Computed values

## In2Al3N5 (R3m), +2% biaxial strain in the (0001) plane, other dimensions held
DFT (PBEsol) results
hole effective mass (harmonic mean over directions): 0.485 m0
strain-induced change in total energy: 11.59 meV per atom
average in-plane stress (σ_xx + σ_yy)/2 (tensile > 0): 7.349 GPa

## SrHfO3 (P6_3/mmc, No. 194), lattice parameters set to SrTiO3 values
AM05 results
hole effective mass (harmonic mean over directions): 1.732 m0

## AlGa2P3 (I-4m2, No. 119), +1% (001) biaxial strain
mBJ results
hole effective mass (harmonic mean over directions): 0.367 m0

## In8Se5S3 (Pm)
PBE+D3(BJ) results
hole effective mass (harmonic mean over directions): 0.175 m0

## Ge2SSe (P21/m), +1.5% uniaxial strain along [010]
rev-vdW-DF2 results
hole effective mass (harmonic mean over directions): 0.455 m0
strain-induced change in total energy: 0.776 meV per atom
tension-positive uniaxial stress: 0.785 GPa

## TiPt2S2Se4, ultrathin sheet, uniaxial Δa/a_0 = +1%, with a the shortest lattice vector
DFT-LDA results
hole effective mass (harmonic mean over directions): 0.321 m0

## MgCdZn2O4 (Pm, No. 6), -1% strain applied along the [001] axis
PBE+D3 results
hole effective mass (harmonic mean over directions): 0.558 m0

## Zn2SnSiO6 (R3, No. 146)
DFT (PBEsol) results
remark: doubtful
hole effective mass (harmonic mean over directions): 2.211 m0

## CdInAlO4 (R3m, No. 160)
DFT (PBEsol) results
hole effective mass (harmonic mean over directions): 2.708 m0

## PbFe2TiO6 (R3, No. 146)
DFT (PBEsol) results
remark: doubtful
hole effective mass (harmonic mean over directions): 4.029 m0

## Hf2SSe3, ultrathin sheet
r2SCAN meta-GGA results
hole effective mass (harmonic mean over directions): 0.216 m0

## Cd3Zn2S3Se2 (Cm), +2.25% uniaxial strain along [001]
r2SCAN meta-GGA results
hole effective mass (harmonic mean over directions): 0.334 m0
strain-induced change in total energy: 2.986 meV per atom
tension-positive uniaxial stress: 1.906 GPa

## CrO (P42/mmc), +0.8% biaxial strain in the (001) plane
SCAN results
hole effective mass (harmonic mean over directions): 1.365 m0
largest local spin magnetic moment μ_spin: 3.361 μB
strain-induced change in total energy: 0.612 meV per atom
average in-plane stress (σ_xx + σ_yy)/2 (tensile > 0): 1.435 GPa

## alpha-NaH2N (Fddd), +3% uniaxial strain along [001]
mBJ results
remark: doubtful
hole effective mass (harmonic mean over directions): 4.427 m0

## Mo2Se3Te (Pmn2_1, No. 31)
PBE+D3(BJ) results
hole effective mass (harmonic mean over directions): 1.035 m0

## Hf3ZrO8 (P1, No. 1), strained +2.25% in shear between [010] and [001]
DFT (PBEsol) results
remark: doubtful
hole effective mass (harmonic mean over directions): 2.682 m0

## WMoTe4 (Pmmn, No. 59), -0.75% strain applied along the [001] axis
DFT-LDA results
remark: doubtful
hole effective mass (harmonic mean over directions): 1.328 m0

## InAlSb2 (Cm, No. 8), -0.75% (010) biaxial strain
DFT (PBEsol) results
hole effective mass (harmonic mean over directions): 0.119 m0
strain-induced change in total energy: 1.058 meV per atom
average in-plane stress (σ_xx + σ_yy)/2 (tensile > 0): -0.708 GPa

## WGe3O8 (C2, No. 5)
DFT (PBE) results
hole effective mass (harmonic mean over directions): 7.274 m0

## SnZnO2 (P4mm)
PBEsol+D3(BJ) results
remark: doubtful
hole effective mass (harmonic mean over directions): 1.073 m0

## LaAgTi2O6 (P4/mmm)
DFT (PBEsol) results
hole effective mass (harmonic mean over directions): 1.431 m0

## MoSeTe (P-6m2, No. 187)
DFT (PBEsol) results
remark: doubtful
hole effective mass (harmonic mean over directions): 0.768 m0

## WMo3S8 (P-6m2, No. 187)
PBE+D3(BJ) results
hole effective mass (harmonic mean over directions): 0.721 m0

## rock-salt LiBr (Fm-3m), at 1 GPa
DFT (PBEsol) results
remark: doubtful
hole effective mass (harmonic mean over directions): 0.836 m0